Simulation summary

- AlCuMg2Se4 (space group I-42m, tetragonal): r2SCAN+D4+SOC electron effective mass m* 0.18 m_e
- NbNiTa (space group Ima2, orthorhombic): SCAN (remark: doubtful: it includes the strain energy of another functional's geometry) formation energy from the elements -0.22 eV/atom
- CN3V4 (space group Pmm2, orthorhombic): HSE06 computed E_g 0.00 eV
- Al3Rh2Ti (space group Pm, monoclinic): PET-MAD-S 1.6 (machine-learned potential) volume 14.6 Å3/atom
- RbCaBr3 (space group Pm-3m): r2SCAN computed E_g 4.82 eV
- Pb2SnS2Te (space group P-3m1), +2.4% uniaxial strain along [0001], other dimensions held: HSE06 nearest-neighbor distance averaged over all atoms 3.032 angstrom, minimum distance from Te to its nearest neighbors 3.234 angstrom, maximum first-shell bond length around tellurium 3.234 angstrom
- Ni2P2Zr (space group P-3m1, trigonal): PET-OMAD-S (machine-learned potential) (remark: without LO-TO splitting) highest-frequency Γ mode without LO–TO splitting 393 cm⁻¹
- Nb4InSiC2 (space group P-6m2): HSE06 computed E_g 0.00 eV
- CoSiTi (space group P-62m, hexagonal), -1.2% uniaxial strain along [11-20]: PBEsol+DMFT computed E_g 0.00 eV
- ordered Zn0.75Cd0.25O2 (space group R-3, rhombohedral): r2SCAN+rVV10 (remark: doubtful) electron effective mass m* 1.38 m_e
- Al2CuIrMo2 (space group F222, orthorhombic): PBEsol softest optical mode frequency at q = 0 (negative if unstable) 104.3 cm⁻¹, electron-phonon mass enhancement parameter λ 0.407, electron mean free path (EMFP) at room temperature 5.026 nm
- Pb5SSe2Te2 (space group R-3m, rhombohedral): PBEsol (remark: doubtful) reciprocal of the direction-averaged inverse hole effective mass 0.113 m_e